With DFT (r2SCAN), we obtain for cubic GaRhRuSc (F4̄3m) a L* value of 73, an a* value of 3, a CIELAB b* of 9 and a colour coordinate C* (CIELAB) of 9. With DFT (r2SCAN), we obtain for monoclinic Al₂AuBa₂ (C2/c) a L* value of 76, an a* value of -1, a CIELAB b* of 2 and a colour coordinate C* (CIELAB) of 2. Calculations on Ca2AuGa2 (C2/m) with DFT (r2SCAN) yield a L* value of 79, an a* value of 1, a CIELAB b* of 4 and a colour coordinate C* (CIELAB) of 4. With DFT (r2SCAN), we obtain for tetragonal Ni₂MgGe₂ (I4/mmm) a L* value of 78, an a* value of 7, a CIELAB b* of 16 and a colour coordinate C* (CIELAB) of 18. Calculations on tetragonal BiIn₃Pd₄Sr₂ (P4̄m2) with DFT (r2SCAN) yield a L* value of 86, an a* value of -2, a CIELAB b* of 20 and a colour coordinate C* (CIELAB) of 20. Calculations on hexagonal Al₅Ba₅Si (P6̄m2) with DFT (r2SCAN) yield a L* value of 76, an a* value of 4, a CIELAB b* of 1 and a colour coordinate C* (CIELAB) of 4. With DFT (r2SCAN), we obtain for tetragonal RuMnNbTa (P4mm) a L* value of 79, an a* value of -1, a CIELAB b* of -4 and a colour coordinate C* (CIELAB) of 4. With r2SCAN+rVV10, we obtain for CaZrSb2 (R3m) a L* value of 65, an a* value of 0.00, a CIELAB b* of -7 and a colour coordinate C* (CIELAB) of 7. Calculations on tetragonal AlNiV₂ (P4/mmm) with DFT (r2SCAN) yield a L* value of 78, an a* value of 0.00, a CIELAB b* of 1 and a colour coordinate C* (CIELAB) of 1. Calculations on YZrAg (Cmcm) with DFT (r2SCAN) yield a L* value of 80, an a* value of 1, a CIELAB b* of 2 and a colour coordinate C* (CIELAB) of 2. With r2SCAN+rVV10, we obtain for orthorhombic Y₄SbTe₃ (Cmmm) a L* value of 50, an a* value of -2, a CIELAB b* of -12 and a colour coordinate C* (CIELAB) of 12. Calculations on hexagonal niobium carbide (NbC) (P6₃/mmc) with DFT (r2SCAN) yield a L* value of 74, an a* value of 6, a CIELAB b* of 5 and a colour coordinate C* (CIELAB) of 8.